RPBE//rev-vdW-DF2 predicts that the reaction Rh(acac)(CO)2* → Rh(acac)(CO)* + CO* on Rh(111) precovered with 1.3 acac per nm² (1.57 nm² cell, acac: acetylacetonate) has an activation barrier relative to the adsorbed reactant of 0.15 eV, a transition-state energy relative to the gas-phase reactant of -0.07 eV and a coverage-induced shift of the transition-state energy from its clean-surface value, both relative to the gas phase of 0.36 eV.
optB88-vdW//rev-vdW-DF2 predicts that the dissociation of adsorbed C$_2$H$_2$ into 2 adsorbed CH on Ru/Si-terminated CsCl-type RuSi(110) (remark: the same calculation in rev-vdW-DF2 missed its lab check) has an activation barrier relative to the adsorbed reactant of 1.21 eV and a transition-state energy relative to the gas-phase reactant of -0.56 eV.
optB88-vdW//rev-vdW-DF2 gives the MoSi$_2$(10$\bar{1}$1) surface reaction CH$_3$C(CH$_3$)N* → CH$_3$C(CH$_2$)N* + H* (hexagonal crystal structure, Si-terminated slab) (remark: the same calculation in rev-vdW-DF2 missed its lab check) an activation barrier relative to the adsorbed reactant of 1.20 eV.
r2SCAN+rVV10//rev-vdW-DF2 gives breaking of the H–O bond of surface-bound OH, giving H* and O*, on Ru(0001) predosed to 7.9 O per nm² (periodic surface cell of 1.02 square nanometres) (remark: the same calculation in rev-vdW-DF2 missed its lab check on clean surfaces' barriers) an activation barrier relative to the adsorbed reactant of 1.38 eV, an E$_a$ of the reverse step, with the products adsorbed apart as the reference of 1.25 eV and a coverage-induced shift of the transition-state energy from its clean-surface value, both relative to the gas phase of 0.90 eV.